## zincblende aluminium phosphide (No. 216), bismuth incorporated on the phosphorus sublattice (Bi<sub>P</sub>)
r²SCAN results
shortest Bi–Al bond length, q = +1: 2.63 Å
off-center distance of the Bi dopant, charge state +1: 0.08 Å